LaIrAl₅ intermetallic in No. 123 was studied in DFT-r2SCAN, where its volume equals 19.3 Å^3/atom.